According to PBEsol+DMFT, NbW2AlC2 in P63/mmc, #194 (lattice fixed to that of ZrW2AlC2) has a largest paramagnetic-state d-shell local moment at long times of 0.067 Bohr magnetons, a largest instantaneous d-shell magnetic moment of 1.640 Bohr magnetons and a QP mass enhancement of 1.009.

According to PBEsol+DMFT, SrTiH4 in R-3m, #166 (P = 6 GPa) has a largest paramagnetic-state d-shell local moment at long times of 0.471 Bohr magnetons, a largest instantaneous d-shell magnetic moment of 1.740 Bohr magnetons and a QP mass enhancement of 1.518.

At the PBEsol+DMFT level, CoInSn in F-43m, #216 shows a largest paramagnetic-state d-shell local moment at long times of 0.211 Bohr magnetons, a largest instantaneous d-shell magnetic moment of 1.357 Bohr magnetons and a QP mass enhancement of 1.372.

At the PBEsol+DMFT level, PbMnCdF6 in P312, #149 shows a largest paramagnetic-state d-shell local moment at long times of 4.913 Bohr magnetons and a largest instantaneous d-shell magnetic moment of 4.921 Bohr magnetons.

According to PBEsol+DMFT, Cr2PdTe6 in P-31m, #162 (P = 2 GPa) has a largest paramagnetic-state d-shell local moment at long times of 3.001 Bohr magnetons and a largest instantaneous d-shell magnetic moment of 3.283 Bohr magnetons.

At the PBEsol+DMFT level, C10H22MnN4O16P4 in P-1 shows a largest paramagnetic-state d-shell local moment at long times of 4.865 Bohr magnetons and a largest instantaneous d-shell magnetic moment of 4.879 Bohr magnetons.

According to PBEsol+DMFT, Ta2CoNiSi2 in R-3m, #166 has a largest paramagnetic-state d-shell local moment at long times of 0.119 Bohr magnetons, a largest instantaneous d-shell magnetic moment of 1.357 Bohr magnetons and a QP mass enhancement of 1.143.

According to PBEsol+DMFT, VW3Se8 in Pmm2, #25 (-1.5% (010) biaxial strain, out-of-plane dimension fixed) has a largest paramagnetic-state d-shell local moment at long times of 0.368 Bohr magnetons, a largest instantaneous d-shell magnetic moment of 1.841 Bohr magnetons and a QP mass enhancement of 1.249.

At the PBEsol+DMFT level, Fe3CoMnNi in P4mm, #99 shows a largest paramagnetic-state d-shell local moment at long times of 2.337 Bohr magnetons and a largest instantaneous d-shell magnetic moment of 2.631 Bohr magnetons.

According to PBEsol+DMFT, Ba3Mn2FeO9 in P3m1 has a largest paramagnetic-state d-shell local moment at long times of 3.746 Bohr magnetons and a largest instantaneous d-shell magnetic moment of 3.905 Bohr magnetons.

At the PBEsol+DMFT level, MnPd2Al in I4/mmm shows a largest paramagnetic-state d-shell local moment at long times of 3.773 Bohr magnetons and a largest instantaneous d-shell magnetic moment of 3.879 Bohr magnetons.

At the PBEsol+DMFT level, zinc-blende cobalt mononitride shows a largest paramagnetic-state d-shell local moment at long times of 0.282 Bohr magnetons, a largest instantaneous d-shell magnetic moment of 1.641 Bohr magnetons and a QP mass enhancement of 1.455.